monoclinic Ba2Ag2SeS2 [C2/m, monoclinic]
functional: r2SCAN+rVV10
11 component of the elastic stiffness tensor in Voigt notation: 67.1 GPa
12 component of the elastic stiffness tensor in Voigt notation: 37.4 GPa
13 component of the elastic stiffness tensor in Voigt notation: 33.6 GPa
22 component of the elastic stiffness tensor in Voigt notation: 98.2 GPa
23 component of the elastic stiffness tensor in Voigt notation: 23.1 GPa
33 component of the elastic stiffness tensor in Voigt notation: 75.9 GPa

orthorhombic Mg2NiRuGe2 [Ibam, orthorhombic]
functional: r2SCAN
44 component of the elastic stiffness tensor in Voigt notation: 32.8 GPa
55 component of the elastic stiffness tensor in Voigt notation: 64.4 GPa
66 component of the elastic stiffness tensor in Voigt notation: 34.2 GPa

monoclinic SrCr2(SeO3)4 [P2/m, monoclinic]
functional: r2SCAN+U
11 component of the elastic stiffness tensor in Voigt notation: 91.2 GPa
12 component of the elastic stiffness tensor in Voigt notation: 31.7 GPa
13 component of the elastic stiffness tensor in Voigt notation: 30.5 GPa
22 component of the elastic stiffness tensor in Voigt notation: 203 GPa
23 component of the elastic stiffness tensor in Voigt notation: 33.4 GPa
33 component of the elastic stiffness tensor in Voigt notation: 91.8 GPa

monoclinic ordered Hf0.5Zr0.5S2 [C2/m, monoclinic]
functional: r2SCAN+rVV10
11 component of the elastic stiffness tensor in Voigt notation: 31.9 GPa
12 component of the elastic stiffness tensor in Voigt notation: 9.7 GPa
13 component of the elastic stiffness tensor in Voigt notation: 14.0 GPa
22 component of the elastic stiffness tensor in Voigt notation: 144 GPa
23 component of the elastic stiffness tensor in Voigt notation: 28.4 GPa
33 component of the elastic stiffness tensor in Voigt notation: 136 GPa